Simulation summary

Calculations on a sheet of Al2SeS (two layers, parallel, Se over Al) with r2SCAN+D3(BJ) yield an interlayer binding energy E_b of the two sheets of 0.237 J m⁻². With PET-OMAD-S+D3(BJ) (machine-learned potential), we obtain for a two-dimensional structure of gallium sulfide (GaS) (bilayer, 0° twist, S atop Ga) an interlayer binding energy E_b of the two sheets of 0.433 J m⁻².